First-principles data

| Crystal | System | Method | Remark | Result |
|---|---|---|---|---|
| bare (010) surface of NiSi (space group Pnma, b < a and b < c) | O atom (bonded to O, and to Si of the surface; one of 2 alike) of intact adsorbed O2, coverage 0.89 per nm² | r2SCAN ΔSCF on r2SCAN+rVV10 geometries | its lab check passed, but had no case like this; the thin slab distorts; the surface is metastable, as it has a lower form; at best metastable, as a reacted form is lower | O 1s BE (vs. EF, one-point calibration to experiment) 530.87 eV |
| amorphous SiO2 with 4.1 OH per nm² | O atom (in C8H20HfO4; bonded to C and Hf; one of 3 alike) of reacted Hf(OEt)4 (split into C6H15HfO3 (on O) and C2H5O (on Si)), coverage 0.34 per nm² | r2SCAN ΔSCF on r2SCAN+rVV10 geometries | its lab check passed, but had no case like this; one small patch, and a learned potential made the glass; the surface is metastable, as it has a lower form; other products may be lower | O 1s core-electron binding energy (CEBE) from the adsorbate-free substrate's vacuum level on a scale anchored to one measured line 536.29 eV; EB(O 1s) − EB(substrate O 1s) -1.92 eV; initial-state part of BE(O 1s) − BE(substrate O 1s) -1.44 eV; relaxation contribution to the O 1s chemical shift with respect to the substrate peak -0.48 eV |
| amorphous InGaZnO4 with 6.9 OH per nm² | surface O atom (bonded to 2 H and In; donating an H bond to Cl, donating an H bond to O; 0.3 Å above the adsorbate-free surface's top heavy atom) beside intact adsorbed HfCl4, coverage 0.86 per nm² | HSE06 ΔSCF on r2SCAN+rVV10 geometries | its lab check passed, but had no case like this; one small patch, and a learned potential made the glass; the surface is metastable, as it has a lower form; a bond of the surface opens | O 1s core-electron binding energy (CEBE) from the adsorbate-free substrate's vacuum level on a scale anchored to one measured line 537.82 eV; EB(O 1s) − EB(substrate O 1s) 3.28 eV |
| hydroxylated m-HfO2(-111) with terminal and bridging OH coverages of 2.3 and 2.3 nm⁻² | surface O atom (bonded to 2 H and Hf; donating an H bond to O; 0.1 Å above the adsorbate-free surface's top heavy atom) beside reacted hexafluoroacetylacetone (enol) (split into C5HF6O2 (on Hf) and H (on O)), coverage 0.76 per nm² | HSE06 ΔSCF on r2SCAN+rVV10 geometries | its lab check passed, but had no case like this; other products may be lower | O 1s core-electron binding energy (CEBE) from the adsorbate-free substrate's vacuum level on a scale anchored to one measured line 538.76 eV; EB(O 1s) − EB(substrate O 1s) 3.57 eV |
| NH2/NH-terminated a-Si3N4 (4.3 NH2 nm⁻², 4.3 NH nm⁻²) | O atom (bonded to C and Hf, and to Si of the surface) of intact adsorbed Hf(OMe)4, coverage 0.86 per nm² | PBEsol ΔSCF on r2SCAN+rVV10 geometries | its lab check passed, but had no case like this; one small patch, and a learned potential made the glass; the surface is metastable, as it has a lower form | O 1s core-electron binding energy (CEBE) from the adsorbate-free substrate's vacuum level on a scale anchored to one measured line 536.17 eV |
| bare Si(100), with buckled dimers (p(2×2)) | O atom (bonded to C and Al, and to Si of the surface) of intact adsorbed AlMe2(OiPr), coverage 0.85 per nm² | r2SCAN ΔSCF on r2SCAN+rVV10 geometries | its lab check passed, but had no case like this; at best metastable, as a reacted form is lower | O 1s core-electron binding energy (CEBE) from the adsorbate-free substrate's vacuum level on a scale anchored to one measured line 537.60 eV |
| clean (0001) surface of ruthenium | O atom (bonded to C and Hf) of intact adsorbed Hf(OMe)4, coverage 0.99 per nm² | RPBE ΔSCF on r2SCAN+rVV10 geometries | its lab check passed, but had no case like this; the hole is probably overscreened in this small cell | O 1s BE (vs. EF, one-point calibration to experiment) 531.32 eV |
| bare alpha-Al2O3 (0001) | surface O atom (bonded to H and 3 Al; 0.1 Å below the adsorbate-free surface's top heavy atom) beside reacted HI (split into I (on Al) and H (on O)), coverage 0.73 per nm² | r2SCAN ΔSCF on r2SCAN+rVV10 geometries | its lab check passed, but had no case like this; other products may be lower | O 1s core-electron binding energy (CEBE) from the adsorbate-free substrate's vacuum level on a scale anchored to one measured line 537.90 eV; EB(O 1s) − EB(substrate O 1s) 2.56 eV; initial-state part of BE(O 1s) − BE(substrate O 1s) 1.90 eV; relaxation contribution to the O 1s chemical shift with respect to the substrate peak 0.66 eV |